First-principles data

compound, case, functional, remark, In 1s XPS binding energy shift (initial-state approximation) referenced to the mean of all In sites in the defect-free film [eV], initial-state In 1s core-level shift (CLS) from the same atom's binding energy in the pristine structure [eV]
melt-quenched amorphous InGaZnO4 (quench rate 3 K/ps), "In atom (bonded to 6 O; to 5 O without the defect; 3.48 Å from the defect) at interstitial H (charge -1; as H on metal; nearest metals Zn at 1.6 Å, Zn at 1.8 Å, Ga at 3.0 Å, Zn at 3.4 Å and Zn at 3.4 Å)", DFT (r2SCAN), "not checked against measurements; a learned potential made the glass; usually not the lowest form at this charge; includes a lasting rearrangement of the glass; without the cell's charged background, about 0.2 eV higher per unit of positive charge; with the core hole its sign may differ", 0.26, -0.17